At the DFT (r2SCAN) level, a neutral Ir vacancy (5-fold site) in La2Ir3NiP4 (space group P-4m2) (40-atom cell) shows an electronic density of states near the Fermi level (within about 0.4 eV) of 0.457 states/eV per atom.
According to DFT-PBEsol, a neutral Sc-on-Rh antisite defect in cubic ScRhCu4 (space group F-43m) (24-atom simulation cell) has an electronic density of states near the Fermi level (within about 0.4 eV) of 0.626 states/eV per atom.
According to hybrid DFT (HSE06), Hg substituting for Al (4-fold site) in Ba5Al5Sn (space group P-6m2) (1 in 20) has an electronic density of states near the Fermi level (within about 0.4 eV) of 0.286 states/eV per atom.
According to HSEsol, Zn-site Ag (next to 2 Ge and 1 Zn) in orthorhombic La2Zn3Ge (space group Pmm2) (1 out of 12) has an electronic density of states near the Fermi level (within about 0.4 eV) of 0.618 states/eV per atom.
According to rMS-RPBEl, triclinic MoWP2O8F2 (space group P-1) has an electronic density of states near the Fermi level (within about 0.4 eV) of 0.251 states/eV per atom, a spin polarization near E_F of -41.46 % and a largest local magnetic moment (spin contribution) of 2.121 μ_B.
According to r2SCAN+D3(BJ)-ATM, HfZrTa2Sn2 (space group Fmm2) has an electronic density of states near the Fermi level (within about 0.4 eV) of 0.495 states/eV per atom.
According to DFT (r2SCAN), tetragonal Fe5AgGe2 (space group P-4m2) (intermediate pair configuration) has an electronic density of states near the Fermi level (within about 0.4 eV) of 0.518 states/eV per atom, a spin polarization near E_F of -36.81 %, a net spin magnetic moment per cell of 26.43 μ_B and a largest local magnetic moment (spin contribution) of 2.870 μ_B.
At the HISS level, monoclinic Si3CSn2 (space group Cm) shows an electronic density of states near the Fermi level (within about 0.4 eV) of 0.020 states/eV per atom.
At the DFT-PBEsol level, Pd substituting for Ti in L12 TiPt3 (space group Pm-3m) (1 in 8) (remark: doubtful) shows an electronic density of states near the Fermi level (within about 0.4 eV) of 0.578 states/eV per atom.
At the hybrid DFT (HSE06) level, Sc substituting for Yb (20-fold site) in YbCuAl2 (space group C2/m) (1 in 9) shows an electronic density of states near the Fermi level (within about 0.4 eV) of 0.359 states/eV per atom.
According to DFT-PBEsol, Ti-site Nb (site 2 of 2) in tetragonal Zr2Ti3VC6 (space group P4/mmm) (1 out of 12) has an electronic density of states near the Fermi level (within about 0.4 eV) of 0.293 states/eV per atom.
At the DFT (r2SCAN) level, Pt-site Ni in monoclinic La3Pt2Zn4 (space group C2/m) (1 out of 6) shows an electronic density of states near the Fermi level (within about 0.4 eV) of 0.710 states/eV per atom.
According to hybrid DFT (HSE06), Ba-site Sr (9-fold site) in tetragonal Ba2CaAu (space group P4mm) (1 out of 16) has an electronic density of states near the Fermi level (within about 0.4 eV) of 0.837 states/eV per atom.
According to DFT (r2SCAN), hexagonal TaVSi (space group P-62m) has an electronic density of states near the Fermi level (within about 0.4 eV) of 0.418 states/eV per atom, a spin polarization near E_F of -23.76 % and a largest local magnetic moment (spin contribution) of 1.247 μ_B.
At the DFT-PBEsol level, a neutral Au-on-Hf antisite defect in tetragonal HfZrAu2Ge4 (space group P4mm) (32-atom simulation cell) shows an electronic density of states near the Fermi level (within about 0.4 eV) of 0.404 states/eV per atom.
According to TASK, Ru-site Hf in B2 RuSi (1 out of 16) has an electronic density of states near the Fermi level (within about 0.4 eV) of 0.325 states/eV per atom.